SiO2(101) (α-cristobalite, 4.9 single silanols/nm²), band of the torsion of OH bonded to Zr (one mode per cell) at the reacting site before the step Zr-O-H* + Hf(NMe2)4 → Zr-O-Hf(NMe2)3* + HNMe2 (earlier: ZrCl4 binds at O-H and loses Cl as HCl, then H2O replaces the grafted group's Cl with OH, releasing HCl (three times)), cell area 1.6 nm² by PBEsol (remark: such values missed their lab check in r2SCAN+rVV10; less sure, as it couples to atoms that were held) -> band position (harmonic approximation) 412 cm⁻¹
single Si vacancy in the near-interface region of Si4O5N2 on (001)-oriented Si, 7.7 Å into Si from interface 1, 4-fold Si-coordinated site by HSE06 (remark: one site in one model) -> total spin moment in charge state -1 1 μ_B, shortest distance between Si atoms on opposite sides of the vacancy, charge state -1 2.70 Å, maximum on-site spin moment from Hirshfeld partitioning, on Si, charge state -1 0.24 μ_B
the reaction SiH2I2* → SiHI2* + H* on Si-terminated NiSi2(111) precovered with 7.8 CO per nm², 1.15 nm² cell by optB88-vdW//rev-vdW-DF2 (remark: the same calculation in rev-vdW-DF2 missed its lab check on clean surfaces' barriers; the surface itself rearranges; the layer rearranges into a lower form than its reference; the layer has a lower arrangement that the search missed; counts from the reactant's rearranged layer; the top may be too high, as its layer is in a higher form than the reactant's; the layer is metastable) -> transition-state energy relative to the adsorbed reactant 1.08 eV
Co(CO)4_ads → Co(CO)3_ads + CO_ads on the Co/Si-terminated (100) face of CoSi (areal density of preadsorbed Si = 13.7 nm⁻²), surface cell area 1.17 nm² by rev-vdW-DF2 (remark: this method missed its lab check on clean surfaces' barriers; the saddle has no imaginary mode on a rigid slab; the surface itself rearranges) -> saddle-point energy with respect to the gaseous reactant -2.10 eV
surface step Ni(CO)4(ads) → Ni(CO)3(ads) + CO(ads) on Ni/Si-terminated NiSi(111) with a preadsorbed I coverage of 4.3 nm⁻², surface cell area 1.16 nm² by harmonic transition-state theory on RPBE//rev-vdW-DF2 (remark: may be too fast, as any rise to the separated fragments isn't counted; the reactant is unbound in this method, so this means little) -> log10 k_fwd (s⁻¹) at 200 °C -11.9, log10 k_fwd (s⁻¹) at 300 °C -8.3, log10 k_fwd (s⁻¹) at 400 °C -5.7
monoclinic HfO2 (P2_1/c), nearest-neighbor Lu_Hf–S_O pair, charge 0, spin 1/2, on the O site with 3 Hf at a mean 2.08 Å, about C1 symmetry, nucleus: Hf with 6 O at 2.07 to 2.19 Å and 1 S at 2.46 Å, 2.46 Å from the atom with the most spin by PBEsol on HSE06 geometries (remark: this charge is never the stable one) -> ∫(ρ↑ − ρ↓) dV over the atom's Voronoi cell 0.002 electrons
clean Co(0001), O atom (in C11H10Co2O5; bonded to C, and to Co of the surface; one of 3 alike) of the adsorbed product of the step CCTBA → CO* + C11H10Co2O5* (CCTBA dissociates at its Co-C bond), coverage 1.19 × 10¹⁴ cm⁻² by RPBE ΔSCF on r2SCAN+rVV10 geometries (remark: not checked against measurements; the product may have lower forms) -> ΔE_B(O 1s) + Φ(adsorbate-free surface), relative to gaseous Co2(CO)6(HC≡CtBu), O bonded to C -3.50 eV
Ga on Si's site near the interface of SiO2 on the polar faces of Al0.25Ga0.75N, 2.3 Å into the amorphous SiO2 from interface 1, the metal face, (0001), of Al0.25Ga0.75N against SiO2, at a site bonded to 4 O by r2SCAN (remark: one site in one model; one charge is only metastable; includes a wider rearrangement of the stack; involves a charge at which the stack's own anions bond to each other; not converged with the cell's size; the same calculation in HSE06 missed its lab check) -> (+1/0) charge transition level above the VBM of Al0.25Ga0.75N -0.11 eV
reaction Rh(acac)(cod)* → Rh(cyclo[CH2CH2CHCHCH2CHCHCH])(acac)* + H* on Rh(211) precovered with 11.2 B per nm², 1.78 nm² cell, acac: acetylacetonate, cod: 1,5-cyclooctadiene by r2SCAN+rVV10//rev-vdW-DF2 (remark: the same calculation in rev-vdW-DF2 missed its lab check on clean surfaces' barriers; the surface itself rearranges; the barrier may be far too high, as the path may not begin at the reactant's lowest pose; the slab's lower magnetic state isn't used) -> transition-state energy relative to the adsorbed reactant 0.90 eV
amorphous GaZnO_x (Ga/Zn = 2/1), Zn atom (bonded to 6 O; 3.43 Å from the defect) at an O vacancy holding two H (charge +2; as one H on metal and a hydroxyl; the missing O was bonded to 2 Ga and 2 Zn; nearest metals Ga at 1.7 Å, Ga at 2.3 Å, Zn at 2.4 Å, Zn at 2.5 Å and Ga at 3.5 Å) by LAK on r2SCAN geometries (remark: such values missed their lab check; a learned potential made the glass) -> ⁶⁷Zn quadrupolar coupling constant C_Q 19.1 MHz
otherwise clean AlN(10-10) surface, reaction H2O(g) + H* → OH* + H2(g) (exchange with a surface group; the molecule's H atom bonds to the surface group's H atom, and the rest of the molecule stays on the surface) at a surface Al atom, 1.23 nm² surface cell by HSE06-D3(BJ)//r2SCAN+rVV10 (remark: not checked against measurements) -> ΔE_ads before reaction (negative if bound) -1.53 eV, reaction energy from separated reactants to separated products -1.02 eV, pre-desorption reaction energy, from separated reactants to adsorbed products -1.31 eV, product desorption energy 0.30 eV
Si-O hydrolysis in Si(NH2)3-OSiH3 (SiON cluster model, aqueous, NH3-assisted), associative attack at 1 molar etchant, with 3 more water molecules included explicitly by PBE0-D3(BJ)/SMD//B3LYP-D4 (remark: this method missed its lab check; in ωB97M-V/SMD it lies below a neighboring minimum, so is no barrier from that side) -> Gibbs free energy change from the isolated reactants to the second transition state (hydrogen transfer) at 25 °C 34.1 kJ/mol
InAs, point defect Gd_In, defect conc. 1E20/cm³, charge 0 by r2SCAN + T-matrix and Boltzmann transport (remark: this method missed its lab check; the host's gap nearly or wholly closes in this functional) -> phonon thermal conductivity at 200 K 17.5 W/(m K), phonon thermal conductivity at 400 K 9.72 W/(m K), phonon thermal conductivity at 600 K 6.69 W/(m K)
4H-SiC, Cl dopant on a C site adjacent to a vanadium dopant on a Si site, 4H polytype, charge 0, spin 1, on the quasi-cubic site of C and the quasi-cubic site of Si, about Cs symmetry, nucleus: Si with 4 C at 1.84 to 1.90 Å, 3.16 Å from the atom with the most spin, mean of 4 alike by HSE06 -> ∫(ρ↑ − ρ↓) dV over the atom's Voronoi cell 0.005 electrons, s contribution to the site's PAW-sphere spin magnetisation 0.001 electrons, p-orbital spin population in the atom's PAW sphere 0.002 electrons
an extra F atom in amorphous Hf41Si11N48, in one cell, at the most stable site, with nearby atoms Hf 2.10, Hf 2.15, N 2.67 Å away by r2SCAN (remark: a learned potential made the glass) -> vibrational frequency ν_min of F (lowest of 3 modes, fixed host) 148 cm⁻¹, intermediate of the three vibrational eigenfrequencies of the F atom in a static host 242 cm⁻¹, F vib. freq. (highest of 3, fixed host) 477 cm⁻¹
gas-phase abstraction Sc(Me-amd)3 + CH3 → Sc(CH3NC(CH3)NCH2)(Me-amd)2 + CH4, Me-amd: N,N'-dimethylacetamidinate by r2SCAN-D4//ωB97X-D3(BJ) (remark: the same calculation in ωB97M-V missed its lab check on activation energies) -> activation enthalpy ΔH‡ at 298 K for the doublet pathway from isolated reactants 7.0 kJ/mol
cluster of 6 Pt atoms on a MoTe2 monolayer, unreacted on the surface by PBEsol (remark: the same calculation in r2SCAN+rVV10 missed its lab check; rests on an intact structure that is metastable against reacting with the surface; the flat form isn't level) -> energy change on going from the flat-lying to the heaped or upright form -0.51 eV
W_5 cluster on the bare (0001) surface of hexagonal La2O3, unreacted on the surface by r2SCAN+rVV10 (remark: this method missed its lab check; the flat form isn't level) -> energy change on going from the flat-lying to the heaped or upright form -0.57 eV
undercoordinated As with one dangling bond, two bonds to Ga and one to Al near the interface of Al2O3-capped, As-terminated GaAs(001), 1.0 Å into the GaAs from interface 2, the lower As-terminated (001) face of GaAs against Al2O3, total charge 0, reaction: As-H + H2O → As-OH + H2 by RPBE + transition-state theory with a kT/h prefactor (remark: one path at one site in one model; more than one step, with one saddle converged; not checked against measurements) -> decadic logarithm of the forward rate constant in 1/s, corrected for zero-point energy, at 125 °C -16.0, decadic logarithm of the forward rate constant in 1/s, corrected for zero-point energy, at 400 °C -4.0, log10(k_rev/s⁻¹) with zero-point energy correction at 125 °C -20.4, log10(k_rev/s⁻¹) with zero-point energy correction at 400 °C -6.5
Cu (Fm-3m), solute Pt on the (111) surface, unreconstructed, with the B step (close-packed, with a triangular microfacet), on the vicinal (332) surface with terraces 11.7 Å wide, one Pt per 7.6 Å of step, relative to Pt in place of a top-layer Cu atom in the terrace's middle by RPBE on rescaled PBEsol geometries (remark: not checked against measurements) -> relative energy of the solute on a step-edge Cu lattice site 0.21 eV, E_site (solute replacing top-layer Cu at the step foot) -0.05 eV, E_site (solute adatom attached to the step, μ_Cu = E_bulk per atom) 0.79 eV, relative energy of the adatom-on-terrace configuration (additional Cu atom taken at the bulk energy per atom) 1.61 eV
the second transition state in the aqueous cleavage of the Si-H bond of SiH2(NH2)-H (a cluster model of hydrogen-rich nitride or polysilazane) by HF, 3 further explicit waters, etchant at 1 mol/L, associative path; at this point: Si-O forms by B3LYP-D4/C-PCM -> Si–H(leaving group) distance 1.512 Å, absolute value of the imaginary frequency 43 cm⁻¹, incipient Si–O bond length 2.951 Å, angle between the incoming and leaving groups at the reaction center 85 degrees
GaN, nearest-neighbor B_Ga–Mn_Ga pair, charge 0, spin 2, about C1 symmetry, nucleus: Ga with 4 N at 1.92 to 1.95 Å, 3.2 Å from the atom with the most spin by HSE06 -> C_Q(⁶⁹Ga) 1.39 MHz, η 0.13, ∫(ρ↑ − ρ↓) dV over the atom's Voronoi cell 0.009 electrons, s contribution to the site's PAW-sphere spin magnetisation 0.003 electrons, p-orbital spin population in the atom's PAW sphere 0.004 electrons, d contribution to the site's PAW-sphere spin magnetisation 0.002 electrons
aqueous cleavage of the Si-O bond of Si(OSi(OH)3)F2-OSi(OH)3 (a cluster model of SiO2) by acid hydrolysis with H3O⁺, associative alternative to the lowest reaction path identified, at 1 M etchant with 3 more explicit waters by LC-ωPBE-D3(BJ)/SMD//B3LYP-D4 (remark: this method missed its lab check; probably too high, as the hydronium must stay beside the bond) -> Gibbs free energy barrier at 25 °C (largest rise from the reactants or any preceding minimum) 78.1 kJ/mol
otherwise H-terminated Ge(001)-(2×1), reaction GeH3Cl(g) → GeH3* + Cl* (dissociative adsorption) at the two atoms of one dimer (bare Ge and bare Ge), 2.56 nm² surface cell by transition-state theory on HSE06-D3(BJ)//r2SCAN+rVV10 with a ωB97M-V cluster correction (remark: r2SCAN+rVV10 missed its lab check on barriers) -> log10 of the number of barrier crossings per second per free site from the gas at 1 Torr, 300 °C 2.3, log10 of the number of barrier crossings per second per free site from the gas at 1 Torr, 400 °C 2.2, log10 of the number of barrier crossings per second per free site from the gas at 1 Torr, 500 °C 2.2, log10 of the surface reaction rate constant in s⁻¹, starting from the adsorbed state, at 300 °C 6.9, log10 of the surface reaction rate constant in s⁻¹, starting from the adsorbed state, at 400 °C 7.7, log10 of the surface reaction rate constant in s⁻¹, starting from the adsorbed state, at 500 °C 8.3